{"compound": "ZnLuPO", "space_group": "R-3m, No. 166", "method": "HSE06", "volume [Å³ per atom]": 16.0}
{"compound": "Ti3SiB", "space_group": "Cmcm", "system": "at 6 GPa", "method": "HSE06", "volume [Å³ per atom]": 13.5}
{"compound": "MoZr4HfSi4", "space_group": "P4/m, No. 83", "method": "BEEF-vdW", "volume [Å³ per atom]": 17.8}
{"compound": "Sn2MoS2Se4", "space_group": "P3m1, No. 156", "system": "at 3 GPa", "method": "rev-vdW-DF2", "volume [Å³ per atom]": 21.5}
{"compound": "PdSiS", "space_group": "Pca2_1, No. 29", "method": "MACE-MPA-0 (machine-learned potential)", "volume [Å³ per atom]": 16.8}
{"compound": "Ca4ZnSe5", "space_group": "R-3m", "method": "MACE-MPA-0 (machine-learned potential)", "volume [Å³ per atom]": 25.1}
{"compound": "InCd2NaS4", "space_group": "Cm, No. 8", "method": "MACE-MPA-0 (machine-learned potential)", "volume [Å³ per atom]": 26.9}
{"compound": "GaAlTe2", "space_group": "P4/nmm, No. 129", "system": "-0.5% biaxial strain in the (001) plane", "method": "PBEsol", "volume [Å³ per atom]": 24.1}
{"compound": "LiZn2AlSe4", "space_group": "I-4", "method": "r²SCAN", "volume [Å³ per atom]": 22.7}
{"compound": "HgLi2GeS3Se", "space_group": "P1, No. 1", "system": "P1 order with 50% unlike pairs", "method": "HSE06", "volume [Å³ per atom]": 22.2}
{"compound": "TiHf2O", "space_group": "Cc, No. 9", "method": "PBEsol", "volume [Å³ per atom]": 15.6}
{"compound": "Fe2Sb3", "space_group": "R-3c, No. 167", "system": "-1.5% biaxial strain in the (0001) plane", "method": "PBEsol", "volume [Å³ per atom]": 18.5}